Computed values

Within r2SCAN ΔSCF, Pd on In's site in bixbyite In2O3 (space group Ia-3) (charge +1, on the In site with 6 O at 2.18 Å, atom: O with 1 Pd at 2.03 Å and 3 In at 2.19 to 2.26 Å, 2.0 Å from the defect) (remark: such values missed their lab check) is found to have a core-level O 1s binding-energy shift (relative to the perfect crystal) of 0.56 eV, an initial-state part of the O 1s shift (relative to the perfect crystal) of 0.93 eV and a final-state (screening) part of the O 1s shift (relative to the perfect crystal) of -0.37 eV.

In_Si in zinc-blende GeSi (ordered model, charge -1, no free-carrier scattering) was studied in HSE06 (partly with r2SCAN force constants) + T-matrix and Boltzmann transport (remark: the same calculation in r2SCAN missed its lab check on dopants that give free carriers; the real, disordered material conducts heat much less well), where its threshold defect concentration (lowering the lattice thermal conductivity at 300 K by 10%) equals 1.5e+18 cm⁻³ and its threshold defect concentration (lowering the lattice thermal conductivity at 300 K by 50%) equals 4.3e+19 cm⁻³.